Calculated properties

We ran r2SCAN on an O_N center (site 3 of 3) in B3N2P in C222, orthorhombic (1 in every 8 substituted) and found that its lattice constant a is 3.903 Å, its lattice constant b is 11.71 Å, its lattice constant c is 4.194 Å, its mean distance from the doped site to its 4 nearest neighbours is 1.900 Å and its change in volume per atom is 3.036 %.
We ran r2SCAN on Ge substituting for Si in Ba3Fe3Si2NbO14 in P321 (1 in 4) (remark: not the ground state) and found that its lattice constant a is 8.604 Å, its lattice constant c is 5.247 Å, its mean distance from the doped site to its 4 nearest neighbours is 1.756 Å and its change in volume per atom is 0.757 %.
When Ni2Cu2Al2In in Amm2, orthorhombic is calculated with r²SCAN+rVV10 (remark: doubtful: it includes the strain energy of another functional's geometry), the energy of formation is -0.24 eV per atom.
When the (100) surface plane of InGaNSb in Pmn2_1, orthorhombic (11.5 Å slab) is calculated with r2SCAN, the surface energy is 0.24 J/m².
We ran r2SCAN on In substituting for Sn (site 1 of 2) in Cd3Sn4HgTe8 in C2/m (1 in 8) and found that its lattice constant a is 15.11 Å, its lattice constant b is 8.824 Å, its lattice constant c is 7.636 Å, its mean distance from the doped site to its 6 nearest neighbours is 3.075 Å and its change in volume per atom is -0.473 %.
We ran PBEsol on Ba3NiRu2Ir3Sb4As2 in C2, monoclinic and found that its density of states within about 0.4 eV of the Fermi level is 0.601 states/eV per atom and its energy of mixing from Ba3NiRu2Ir3As6 and Ba3NiRu2Ir3Sb6 in the F222 structure is 9.703 meV/atom.
When the (100) surface plane of Sr2ZnPAs in P2_1/m, monoclinic (14.1 Å slab) is calculated with SOGGA (remark: doubtful: it includes the strain energy of another functional's geometry), the surface energy is 0.43 J/m².
We ran OFR2 on Pd6Sb2P in P31m, trigonal and found that its density of states within about 0.4 eV of the Fermi level is 0.549 states/eV per atom.